First-principles data

Li (Fm-3m), (001) surface, 15.1 Å film / PBEsol / average nearest-neighbor distance: 3.054 Å / height difference between the highest and lowest nuclei in the film: 12.96 Å / shortest interatomic distance: 3.053 Å
tungsten, (110)-cut slab, thickness ~13 Å, Co replacing the outermost W atoms / PBEsol / average nearest-neighbor distance: 2.520 Å / out-of-plane distance between the outermost atoms: 10.36 Å / distance from a substituent to the closest unsubstituted atom of the slab: 2.417 Å
Zn2CdMgS4(11-20) (P3m1), 3.9 Å slab / PBEsol / average nearest-neighbor distance: 2.282 Å / height difference between the highest and lowest nuclei in the film: 2.494 Å / shortest interatomic distance: 2.238 Å
GaInSbAs(11-20) (R3m), 4.4 Å slab / PBE / average nearest-neighbor distance: 2.560 Å / height difference between the highest and lowest nuclei in the film: 3.183 Å / shortest interatomic distance: 2.439 Å
SnPdAg2(100) (Pmmn), 9.3 Å slab / LDA / average nearest-neighbor distance: 2.736 Å / height difference between the highest and lowest nuclei in the film: 7.240 Å / shortest interatomic distance: 2.633 Å
Si2CGe(100) (Pmn21), 6.9 Å slab / PBE / average nearest-neighbor distance: 1.990 Å / height difference between the highest and lowest nuclei in the film: 6.317 Å / shortest interatomic distance: 1.812 Å
Mo2WSi6(001) (C222), 19.7 Å slab / r2SCAN / average nearest-neighbor distance: 2.521 Å / height difference between the highest and lowest nuclei in the film: 17.65 Å / shortest interatomic distance: 2.431 Å
MgSiO3 (C2/m), (100) surface, 10.4 Å film / PBE / average nearest-neighbor distance: 1.785 Å / height difference between the highest and lowest nuclei in the film: 9.288 Å / shortest interatomic distance: 1.630 Å
YCaAsS(110) (P4/mmm), 8.5 Å slab / PBEsol / average nearest-neighbor distance: 2.811 Å / height difference between the highest and lowest nuclei in the film: 5.794 Å / shortest interatomic distance: 2.754 Å
NaSb(001) (P21/c), 5.5 Å slab / r2SCAN / average nearest-neighbor distance: 3.017 Å / height difference between the highest and lowest nuclei in the film: 4.061 Å / shortest interatomic distance: 2.874 Å
B2NAs(010) (C2/m), 3.9 Å slab / PBE / average nearest-neighbor distance: 1.548 Å / height difference between the highest and lowest nuclei in the film: 2.765 Å / shortest interatomic distance: 1.337 Å
CuZrSiAs(100) (P4/nmm), 5.5 Å slab / PBEsol / average nearest-neighbor distance: 2.513 Å / height difference between the highest and lowest nuclei in the film: 3.980 Å / shortest interatomic distance: 2.400 Å
MoNbAs2(100) (Imm2), 6.7 Å slab / LDA / average nearest-neighbor distance: 2.500 Å / height difference between the highest and lowest nuclei in the film: 5.358 Å / shortest interatomic distance: 2.462 Å
bismuth vanadate(100) (P4/nbm), 8.4 Å slab / PBEsol / average nearest-neighbor distance: 1.828 Å / height difference between the highest and lowest nuclei in the film: 7.391 Å / shortest interatomic distance: 1.668 Å
ordered Hf0.5Ti0.5O2(100) (C2/m), 15.4 Å slab / PBE / average nearest-neighbor distance: 1.951 Å / height difference between the highest and lowest nuclei in the film: 13.74 Å / shortest interatomic distance: 1.872 Å
Hf3N2(11-20) (R3m), 8.0 Å slab / PBE / average nearest-neighbor distance: 2.135 Å / height difference between the highest and lowest nuclei in the film: 6.450 Å / shortest interatomic distance: 2.019 Å